Simulation summary

With binary-encounter-Bethe (BEB) theory on Hartree-Fock orbitals with an ωB97M-V threshold, we obtain for gaseous GeH2(SMe2) (name: (dimethyl sulfide)dihydridogermanium) (remark: not checked against measurements) a peak total electron-impact ionization cross section of 14.2 Å² and an electron energy at the peak of the ionization cross section of 62 eV. Calculations on an ordered monolayer of the amine C8H19N (R-NH2 → RNH2*, R = octyl) on bare monoclinic WO3(001) substrate with optB88-vdW on rev-vdW-DF2 geometries (remark: this kind of calculation missed its lab check) yield a packing density with the lowest energy per molecule (out of 1.84 and 3.69) of 3.69 molecules/nm².